Ba₄SbTe₂F (I4/mmm, No. 139) / PET-MAD-S 1.6+D3(BJ) (machine-learned potential) / lowest optical phonon at the zone centre (negative if imaginary): -108.6 cm⁻¹